Computed values

(101) surface of α-cristobalite SiO₂ with 4.9 Q³ silanols per nm², reaction O-AlH2(NEtMe2)* + H2O → O-AlH(OH)(NEtMe2)* + H2 (co-reactant's ligand exchange; following O-H* + AlH3(NEtMe2) → O-AlH2(NEtMe2)* + H2; the grafted Al is bonded to one O of the surface), cell area 1.63 nm²
functional: rev-vdW-DF2//r2SCAN+rVV10
remark: r2SCAN+rVV10 missed its lab check on barriers
activation energy E_a measured from the adsorbed state: 0.52 eV
barrier height measured from the separated reactants: -0.19 eV
backward activation energy from the adsorbed product complex: 1.41 eV

free-standing (101) slab of tetragonal (P42/nmc) HfO₂ with 8 cation layers, Miller indices referred to a 3.6 × 3.6 × 5.2 Å cell, 4 H₂O adsorbed per 45 Å² surface cell on each side
functional: one-shot HSE06 on r2SCAN+rVV10 orbitals and geometries
remark: not checked against measurements; it may have no barrier to the lower form; sensitive to the arrangement of H; only metastable
shift in bulk-based ionization potential from the bare-slab value (averaged over both surfaces): -1.95 eV

β-Si₃N₄(0001) with 6.0 NH₂/nm² and 6.0 NH/nm² after substituting Cl for 6.0 NH₂/nm², one impact of a neutral 25 eV Ar atom, incidence along the surface normal, impact parameter 0.08 Å with respect to H at height 0.7 Å and 0.49 Å with respect to N at depth 0.1 Å, surface temperature 0 K, depth counted downward from the top host atom
functional: r2SCAN molecular dynamics
remark: one trajectory, not a mean
projectile–nearest-atom separation at 1.2 fs: 3.68 Å
projectile–nearest-atom separation at 7.1 fs: 3.20 Å
projectile–nearest-atom separation at 13 fs: 2.59 Å
projectile–nearest-atom separation at 19 fs: 1.96 Å
projectile–nearest-atom separation at 25.1 fs: 1.47 Å
projectile–nearest-atom separation at 32.7 fs: 1.76 Å

amorphous In-Ga-Zn oxide (In:Ga:Zn = 4:1:1), Ga atom (bonded to 4 O; 3.14 Å from the defect) at interstitial H (charge -1; as H on metal; nearest metals Ga at 1.6 Å, Zn at 1.8 Å, In at 2.5 Å, Zn at 2.7 Å and Ga at 3.1 Å)
functional: DFT (r2SCAN)
remark: not checked against measurements; a learned potential made the glass; usually not the lowest form at this charge; includes a lasting rearrangement of the glass; without the cell's charged background, about 0.2 eV higher per unit of positive charge; with the core hole its sign may differ
Ga 1s XPS binding energy shift (initial-state approximation) referenced to the mean of all Ga sites in the defect-free film: 0.09 eV
initial-state gallium 1s core-electron binding energy minus that of the same atom without the defect: 0.05 eV

CoSi (P2₁3), randomly distributed C interstitials, 3.1 per 100 host sites, ferromagnetic initial configuration, static lattice, directionally averaged
functional: LDA + Kubo-Greenwood on PBEsol geometries
remark: not checked against measurements; unreliable and perhaps mostly an artifact, as the method gives even the perfect crystal a sizable resistivity; the host has few or slow carriers, so it may be off severalfold; the interstitials may not be on their most stable site; another site could change it twofold or more
spin-resolved residual resistivity for spin aligned with the starting magnetization: 790 μΩ-cm
ρ_0↓ (↓ = spin antiparallel to the starting moments): 790 μΩ-cm

non-crystalline Ga₂O₃, Ga atom (bonded to 6 O at 1.91 to 2.10 Å), quenched structure 5, no defects
functional: r2SCAN with semicore states
remark: such values missed their lab check; a learned potential made the glass
quadrupole interaction constant C_Q of the ⁷¹Ga nucleus: 9.4 MHz

O₂* dissociation to 2 O* on CO/Ru(0001) at a coverage of 9.8 CO/nm², supercell area of 1.02 nm²
functional: harmonic transition-state theory on optB88-vdW//rev-vdW-DF2
remark: the same calculation in rev-vdW-DF2 missed its lab check on clean surfaces' barriers
200 °C forward rate constant, log10(k/s⁻¹): 12.5
300 °C forward rate constant, log10(k/s⁻¹): 12.6
400 °C forward rate constant, log10(k/s⁻¹): 12.7
log10(k_rev/s⁻¹) at 300 °C, per site at unit coverages: -16.2

protonolysis reaction WOF₂I₂(g) + HI(g) → WOFI₃(g) + HF(g)
functional: CCSD(T)//ωB97X-D3(BJ)
remark: the same calculation in ωB97M-V missed its lab check on transition metals' reaction enthalpies
heat of reaction ΔH at 298 K: 24.7 kJ/mol

glassy TiSi₂O₆, reaction Si-O + H2O → Si-OH + H-O of one molecule with one Si-O bond, in the activated complex for reaction at Si in 4-fold O coordination, cleaving a typical 1.61 Å bond to O that links 2 Si at an angle of 155°
functional: r2SCAN+rVV10
remark: a learned potential made the glass; other bonds change too
Bader charge on Si at the site of attack: 3.25 e
Bader charge on the leaving O atom: -1.55 e
Bader charge on the O atom of the molecule: -1.35 e
atoms-in-molecules (AIM) net charge of the transferred hydrogen: 0.66 e

amorphous Ga-Zn-O with Ga:Zn = 2:1, Ga atom (bonded to 4 O; 3.21 Å from the defect) at an O vacancy holding one H (charge -1; as H on metal; the missing O was bonded to 2 Ga and 1 Zn; nearest metals Ga at 1.4 Å, Zn at 1.8 Å, Ga at 2.2 Å, Ga at 3.1 Å and Ga at 3.2 Å)
functional: DFT (r2SCAN)
remark: such values missed their lab check; a learned potential made the glass; metals trap two of the electrons
quadrupole interaction constant C_Q of the ⁷¹Ga nucleus: -14.7 MHz
η_Q: 0.58

N on O's site near the interface of amorphous Al2O3 on amorphous InGa3Zn2O8, 5.2 Å into the amorphous Al2O3 from interface 1, at a site bonded to 4 Al
functional: HISS
remark: one site in one model; includes a wider rearrangement of the stack; not converged with the cell's size; the same calculation in HSE06 missed its lab check
thermodynamic transition level ε(+5/+3) relative to the valence band maximum of amorphous InGa₃Zn₂O₈: 2.01 eV
thermodynamic transition level ε(+3/+1) relative to the valence band maximum of amorphous InGa₃Zn₂O₈: 2.42 eV

reaction NbF₄(NCO)(g) + e⁻ → NbF₃(NCO)⁺(g) + F(g) + 2e⁻
functional: CCSD(T)//ωB97X-D3(BJ)
remark: not checked against measurements
thermodynamic threshold energy at 0 K: 12.91 eV

the reaction AlH2Cl* → AlHCl* + H* on Al/Ru-terminated RuAl(110)
functional: rev-vdW-DF2
Al-H bond length in the transition state (breaking bond): 2.43 Å
TS imaginary mode frequency with a frozen slab (absolute value): 368 1/cm
net Bader charge on the adsorbate in the activated complex: 0.57 e
ZPE correction to the forward barrier: -0.04 eV

AlSc (Pm3̄m), substitutional Cd impurity at the Al site
functional: optB86b-vdW on r2SCAN geometries
remark: not checked against measurements
heat of solution of cadmium (references: bulk Cd and bulk Al): 0.34 eV

Ti on Si's site with added H near the interface of nitrided SiO2 on the polar faces of 4H-SiC, interface 1 of nitrided SiO₂ on Si-face 4H-SiC (0001), 3.1 Å into the 4H-SiC
functional: hybrid DFT (HSE06)
remark: one site in one model; its depth differs with its charge; this method missed its lab check
Fermi contact coupling of 47Ti at the atom carrying the most spin, charge state -2: 22.7 MHz

In-Ga-Zn oxide (amorphous, 3:1:1 metal atomic ratio), O atom (bonded to 2 In, 1 Ga and 1 Zn; 3.22 Å from the defect) at an O vacancy holding one H (charge +1; as H on metal; the missing O was bonded to 3 In and 1 Zn; nearest metals In at 2.1 Å, In at 2.2 Å, Zn at 2.6 Å, In at 2.7 Å and Zn at 2.9 Å)
functional: HSE06 on r2SCAN geometries
remark: such values missed their lab check; a learned potential made the glass
¹⁷O quadrupole coupling C_Q (eQV_zz/h): -2.16 MHz

rhombohedral Bi₂Se₃ (R3̄m), Ar in an interstitial position, dopant-favourable growth limit, μ_Ar − μ_Ar(elemental) = 0 eV
functional: r2SCAN+rVV10 with HSE06 band edges
remark: a lower state may be missing; not converged with the cell's size; not checked against measurements
defect formation energy at the valence band maximum (q = 0): 2.08 eV
energy of defect formation with the Fermi level at the gap centre: 2.08 eV

wurtzite AlN with oxygen substituted on 6.25% of anion sites and a compensating cation-vacancy concentration of 2.08% of cation sites, (0001) film at -3% biaxial strain, Al47N45O3 cell, lowest unconstrained path found for polarization reversal in 48 formula units
functional: DFT (LDA)
remark: not checked against measurements
barrier height for polarization switching: 99.5 meV per formula unit

SH,H-co-terminated Ge(100)-(2×1), one SH and one H per dimer, with same-side placement of every SH in the row, etch step (*Ge)2(*GeH)Ge(SH) + HF(g) → (*Ge)2GeF(SH) + *GeH2 (HF breaking the Ge-Ge dimer bond), site Ge starting with bonds to S at 2.26 Å and to Ge at 2.45, 2.46, 2.50 Å, 1.28 nm² cell
functional: transition-state theory on r2SCAN+rVV10
remark: this method missed its lab check on barriers
base-10 logarithm of the forward rate per unoccupied site in s⁻¹, from the gas at 1 Torr, 25 °C: -14.6
base-10 logarithm of the forward rate per unoccupied site in s⁻¹, from the gas at 1 Torr, 250 °C: -7.0
base-10 logarithm of the forward rate per unoccupied site in s⁻¹, from the gas at 1 Torr, 600 °C: -2.8
log10 of the first-order rate constant in s⁻¹ for reaction of the adsorbed reactant at 25 °C: -12.7
log10 of the first-order rate constant in s⁻¹ for reaction of the adsorbed reactant at 250 °C: -1.7
log10 of the first-order rate constant in s⁻¹ for reaction of the adsorbed reactant at 600 °C: 4.1

prereaction complex for the insertion YCl₃(g) + SiF₂(g) → Y(SiClF₂)Cl₂(g), in the singlet electronic state
functional: ωB97X-D3(BJ)
Y-Cl bond length (bond that breaks during the reaction): 2.57 Å
Mayer bond order (MBO) of the Y–Cl bond cleaved during the reaction: 0.60
distance between the Y and Si atoms that become bonded in the reaction: 3.36 Å
Mayer bond order (MBO) of the Y–Si bond created during the reaction: 0.06
distance between the Si and Cl atoms that become bonded in the reaction: 2.49 Å
Mayer bond order (MBO) of the Si–Cl bond created during the reaction: 0.53

surface reaction SiHF₃_ads → SiHF₂_ads + F_ads on CoSi₂(110), Co/Si termination
functional: rev-vdW-DF2
remark: this method missed its lab check; it probably has a faster way to split
activation barrier relative to the adsorbed reactant: 0.94 eV
apparent activation energy relative to the gas-phase reactant: 0.72 eV

MoSi₂ (I4/mmm), silicon-on-molybdenum-site plus molybdenum monovacancy pair
functional: RPBE
remark: the same calculation in r2SCAN missed its lab check on diffusion in compounds; a lower path may exist
migration barrier perpendicular to the c axis: 4.01 eV
in-plane (basal) migration barrier E_m (reference: lowest metastable intermediate on the path): 3.75 eV
c-axis migration barrier: 6.01 eV

F at the Σ3 [11̄0] symmetric tilt grain boundary with (111) boundary plane in bcc W, interstitial occupancy, solute areal density of 5.75×10¹⁴ cm⁻²
functional: PBEsol + Landauer transport
remark: the same calculation in r2SCAN missed its lab check on pure metals' clean boundaries; the solute changed the boundary's structure; may not be converged
RA_doped − RA_clean: 0.25 fΩ m²
resistance–area product (RA): 1.66 fΩ m²
average probability of electron reflection: 60.7 %
areal Landauer conductance: 0.3653 ×10¹⁵ S/m²

polar orthorhombic (Pca21) HfO₂ with Ca on 3.12% of the cation sites and Nb on 6.25% of the cation sites, cell relaxed to zero stress, single Hf₂₉Nb₂CaO₆₄ SQS, lowest-energy polarization inversion path found with no imposed uniformity, 32 f.u.
functional: r2SCAN+rVV10
remark: not checked against measurements
barrier height for polarization switching: 56.7 meV per formula unit